aluminium oxide, Al recoil, corundum structure, bonded to 6 O, 190-atom cell at 0 K, kicked about 3° off the line of one of its bonds, away from that neighbour, 14° from pointing at a bonded neighbour, 61° from the c axis, on a line that passes 0.5 Å from the O atom 1.9 Å ahead by r²SCAN molecular dynamics (remark: this method missed its lab check in oxides; from the kinematics of one head-on collision with a free atom) => minimum incident Xe ion energy to transfer the threshold displacement energy (any surviving defect) 50.2 eV, threshold electron energy for any lasting knock-on damage 275 keV
methylated a-SiO2 (SiOCH model) with 2.8 Si-CH3 and 1.4 OH per nm², GeCl4 adsorbed, 1.45 nm² cell by transition-state theory on r²SCAN+rVV10 (remark: not checked against measurements; one patch of a glass that a learned potential made; the slab may have a lower form) => molecular desorption activation energy from the local Arrhenius slope at 250 °C 0.37 eV, base-10 logarithm of the Arrhenius A factor for non-dissociative desorption in s⁻¹ at 250 °C 15.8, log10 of the rate constant for non-dissociative desorption in s⁻¹ at 150 °C 11.4, log10 of the rate constant for non-dissociative desorption in s⁻¹ at 250 °C 12.3, log10 of the rate constant for non-dissociative desorption in s⁻¹ at 350 °C 12.8
gas-phase reaction La(dmamp)3 → La(dmamp)2 + dmamp, dmamp: 1-dimethylamino-2-methyl-2-propoxo by a collision-limit estimate on r²SCAN-D4//PBE0-D3(BJ) (remark: not checked against measurements; the functionals disagree widely) => upper-limit estimate of log10(k_∞ / s⁻¹) at T = 200 °C -29.8, upper-limit estimate of log10(k_∞ / s⁻¹) at T = 300 °C -20.8, upper-limit estimate of log10(k_∞ / s⁻¹) at T = 400 °C -14.5
the reaction Ni(CH2CHCH2)Cp(g) + SiH2I2(g) → NiSi(s) + 8/5 CpH(g) + 1/5 H2(g) + 2 HI(g) by rev-vdW-DF2 (remark: this method missed its lab check, putting depositions too far uphill) => reaction energy without zero-point or thermal corrections -0.08 eV, free energy of reaction, ΔG_r, at 200 °C and a partial pressure of 1 bar for each gas -1.28 eV, free energy of reaction, ΔG_r, at 300 °C and a partial pressure of 1 bar for each gas -1.50 eV, free energy of reaction, ΔG_r, at 400 °C and a partial pressure of 1 bar for each gas -1.71 eV
As dangling bond (backed by three Ga) with added H near the interface of HfO2 on GaAs(110), 0.9 Å into the GaAs from interface 1, the upper (110) face of GaAs against HfO2 by DFT-HSE06 (remark: one site in one model; a lower structure may be missing; not checked against measurements) => E_bind(H) (relative to the isolated atom, ε_F at the VBM of GaAs, positive if exothermic) 2.39 eV, E_b vs. free H atom (E_F = E_v + E_g/2 in GaAs, > 0 if bound) 1.77 eV, energy released on binding a free H atom with the Fermi level at the bottom of the GaAs conduction band 1.14 eV
amorphous HfO2 with 6.7 OH/nm², tetrakis(ethylmethylamido)hafnium adsorbed on a full inhibitor layer of butanethiol (bound by BuSH + OH* → C4H9S* + H2O; 3.3 per nm²), less one molecule per cell,, 1.19 nm² cell by rev-vdW-DF2//r²SCAN+rVV10 (remark: not checked against measurements; one patch of a glass that a learned potential made) => molecular ΔE_ads (negative for binding) -1.02 eV
m-Nb12O29 by RPBE//rev-vdW-DF2 (remark: not checked against measurements; has imaginary modes; open d shells are described poorly without a U) => heat of formation at 298 K from solid niobium and O2 gas at 1 bar, with harmonic phonons -2.501 eV per atom
3C-SiC (F-43m), Fe on Si's site, neutral, 1e20 defects/cm³ by HSE06 (partly with r²SCAN force constants) + T-matrix and Boltzmann transport (remark: the same calculation in r2SCAN missed its lab check; may not be converged in the phonon mesh; from a small supercell, whose images affect the defect strongly) => κ_lat at 300 K with the defects modeled as pure mass disorder 337 W/m-K, κ_L (300 K, defect IFC perturbation only) 448 W/m-K
appearance of Cl⁺ from gaseous Ga(GeH3)Cl2 under electron impact (co-products: Ga(GeH3)Cl + 2 e⁻) by PBE0-D3(BJ)//ωB97X-D3(BJ) (remark: not checked against measurements) => thermodynamic energy threshold E_thr at 0 K 17.16 eV
clean Si(111)-2×2 with adatoms, band of the bend of SiH bonded to four Si (2 modes per cell) at the reacting site after the step BH3(g) → BH2* + H* (at an adatom and the nearest rest atom (bare Si and bare Si)), 1.5 nm² cell by r²SCAN+rVV10 (remark: not checked against measurements; this method's intensities are noisy on Si and Ge, and weak ones by twofold or more; the product may have lower forms) => I_IR per cell (E ⊥ surface) 0.3 km/mol
HCl on CO-precovered Ir(111) (5.8 CO/nm²), 1.03 nm² cell by rev-vdW-DF2 (remark: this method missed its lab check on clean surfaces; it binds differently on the clean surface) => weakening of adsorption relative to the clean surface (positive if weaker) 0.01 eV
amorphous InGaZnO4 of low density (5.24 g/cm³), In atom (neighbours O at 2.16, 2.18, 2.19 and 2.33 Å; H at 1.73 Å; nearest metal In at 3.16 Å; 1.73 Å from the defect) at interstitial H (charge -1; as H on metal; nearest metals In at 1.7 Å, Ga at 3.1 Å, Ga at 3.5 Å, Zn at 3.7 Å and Ga at 3.7 Å) by DFT-r2SCAN (remark: such values missed their lab check, which had only other elements; a learned potential made the glass; usually not the lowest form at this charge; the sign means little, as η is near 1) => indium-115 quadrupolar coupling C_Q -454 MHz, η (EFG) 0.98
CHCHCHCHCHO adsorbed on the Co(0001) surface by RPBE//rev-vdW-DF2 (remark: the same calculation in rev-vdW-DF2 missed its lab check) => formation energy (gas-phase references: CH4, H2O, H2) 7.35 eV
amorphous form of In2O3, O atom (neighbours In at 2.05 Å (which has 6 O), In at 2.07 Å (5 O), In at 2.11 Å (6 O)), defect-free, quenched sample 1, 1 eV broadening, energy scale calibrated to ZnO's measured peak by r²SCAN with half a core hole (remark: not checked against measurements; a learned potential made the glass) => O K-edge absorption intensity at the top of peak 1 of 3 (as a cross section) 1.10 Mb, O K-edge XANES peak height (absolute cross section, 2nd of 3 peaks) 1.10 Mb, absolute height of the 3rd of 3 oxygen K-edge absorption peaks 0.38 Mb
neutral Mo atom interacting with a neutral Os atom in vacuum, lowest electronic state found, head-on collision, by centre-of-mass energy by scalar-relativistic LDA (remark: not checked against measurements) => minimum approach distance at an energy of 300 eV 0.942 Å, minimum approach distance at an energy of 1000 eV 0.717 Å, minimum approach distance at an energy of 3000 eV 0.527 Å
non-crystalline In-Ga oxide of metal composition In:Ga = 1:5, O atom (bonded to 1 In and 2 Ga; 3.70 Å from the defect) at an O vacancy holding one H (charge +1; as H on metal; the missing O was bonded to 1 In and 3 Ga; nearest metals Ga at 2.0 Å, In at 2.3 Å, Ga at 2.4 Å, Ga at 2.9 Å and In at 3.6 Å) by DFT-r2SCAN (remark: such values missed their lab check; a learned potential made the glass) => NQCC C_Q for ¹⁷O 5.79 MHz, η (EFG) 0.16